With scalar-relativistic MP2, we obtain for an isolated neutral C–Mn atom pair (classical trajectories on the repulsive branch of the lowest potential curve found, at the stated c.m. energy) (remark: not checked against measurements; far from CCSD(T), as second order isn't enough) a diffusion cross section at 100 eV of 1.80 Å², a diffusion cross section at 300 eV of 1.06 Å², a diffusion cross section at 1000 eV of 0.486 Å² and a diffusion cross section at 3000 eV of 0.197 Å².

With scalar-relativistic PBE0, we obtain for an isolated neutral Rb–Pb atom pair (classical trajectories on the repulsive branch of the lowest potential curve found, at the stated c.m. energy) (remark: not checked against measurements) a diffusion cross section at 100 eV of 5.74 Å², a diffusion cross section at 300 eV of 3.58 Å², a diffusion cross section at 1000 eV of 2.02 Å² and a diffusion cross section at 3000 eV of 1.10 Å².

Calculations on an isolated neutral He–Cs atom pair (classical trajectories on the repulsive branch of the lowest potential curve found, at the stated c.m. energy) with scalar-relativistic MP2 (remark: not checked against measurements) yield a diffusion cross section at 100 eV of 2.07 Å², a diffusion cross section at 300 eV of 1.01 Å², a diffusion cross section at 1000 eV of 0.393 Å² and a diffusion cross section at 3000 eV of 0.146 Å².

With scalar-relativistic CCSD(T), we obtain for an isolated pair of neutral Ni and Cd atoms (lowest electronic state found, classical scattering by the repulsive part of the potential, by centre-of-mass energy) (remark: not checked against measurements; less sure, as one determinant describes the pair poorly) a diffusion cross section at 100 eV of 4.31 Å² and a diffusion cross section at 300 eV of 2.69 Å².

Calculations on an isolated neutral Y–Ru atom pair (classical trajectories on the repulsive branch of the lowest potential curve found, at the stated c.m. energy) with scalar-relativistic MP2 (remark: not checked against measurements; less sure, as one determinant describes the pair poorly; far from CCSD(T), as second order isn't enough) yield a diffusion cross section at 100 eV of 4.41 Å², a diffusion cross section at 300 eV of 2.98 Å² and a diffusion cross section at 1000 eV of 1.72 Å².

Calculations on an isolated neutral Si–W atom pair (classical trajectories on the repulsive branch of the lowest potential curve found, at the stated c.m. energy) with scalar-relativistic LDA (remark: not checked against measurements) yield a diffusion cross section at 100 eV of 3.87 Å², a diffusion cross section at 300 eV of 2.39 Å², a diffusion cross section at 1000 eV of 1.24 Å² and a diffusion cross section at 3000 eV of 0.635 Å².

With scalar-relativistic MP2, we obtain for an isolated neutral Se–Sn atom pair (classical trajectories on the repulsive branch of the lowest potential curve found, at the stated c.m. energy) (remark: not checked against measurements) a diffusion cross section at 100 eV of 4.74 Å² and a diffusion cross section at 300 eV of 3.04 Å².

With scalar-relativistic LDA, we obtain for an isolated pair of neutral Sc and I atoms (lowest electronic state found, classical scattering by the repulsive part of the potential, by centre-of-mass energy) (remark: not checked against measurements) a diffusion cross section at 100 eV of 4.89 Å², a diffusion cross section at 300 eV of 2.92 Å², a diffusion cross section at 1000 eV of 1.47 Å² and a diffusion cross section at 3000 eV of 0.740 Å².

Calculations on an isolated neutral Mn–Zn atom pair (classical trajectories on the repulsive branch of the lowest potential curve found, at the stated c.m. energy) with scalar-relativistic PBE0 (remark: not checked against measurements) yield a diffusion cross section at 100 eV of 3.50 Å², a diffusion cross section at 300 eV of 2.09 Å², a diffusion cross section at 1000 eV of 1.08 Å² and a diffusion cross section at 3000 eV of 0.568 Å².

With scalar-relativistic ωB97M-V, we obtain for an isolated neutral He–Rb atom pair (classical trajectories on the repulsive branch of the lowest potential curve found, at the stated c.m. energy) (remark: not checked against measurements) a diffusion cross section at 100 eV of 1.69 Å², a diffusion cross section at 300 eV of 0.793 Å², a diffusion cross section at 1000 eV of 0.288 Å² and a diffusion cross section at 3000 eV of 0.0998 Å².

Calculations on an isolated neutral S–Ru atom pair (classical trajectories on the repulsive branch of the lowest potential curve found, at the stated c.m. energy) with scalar-relativistic ωB97M-V (remark: not checked against measurements) yield a diffusion cross section at 100 eV of 3.64 Å², a diffusion cross section at 300 eV of 2.32 Å², a diffusion cross section at 1000 eV of 1.20 Å² and a diffusion cross section at 3000 eV of 0.581 Å².

Calculations on an isolated pair of neutral Rh and Xe atoms (lowest electronic state found, classical scattering by the repulsive part of the potential, by centre-of-mass energy) with scalar-relativistic MP2 (remark: not checked against measurements) yield a diffusion cross section at 100 eV of 5.38 Å², a diffusion cross section at 300 eV of 3.54 Å², a diffusion cross section at 1000 eV of 2.00 Å² and a diffusion cross section at 3000 eV of 1.09 Å².